DFT results

1. tetragonal Th4AsP3Te4 (I-42m, no. 121): PBEsol (remark: doubtful: the cell and its end members may not have kept one structure) E_mix (ref. ThAsTe and ThPTe, both P4/nmm) 3.021 meV atom⁻¹
2. trigonal Li2SnN2(11-20) slab (P-3m1, no. 164), 6.5 Å film: HSE06 EA 3.20 eV
3. trigonal Pt3SSe5 (P3m1, no. 156), P_S, 1 in 4: PBE+D3(BJ) substitution energy 0.22 eV
4. PtCoO2 delafossite(11-20) slab, 7.0 Å film: PBEsol surface energy per unit area 1.85 J m⁻²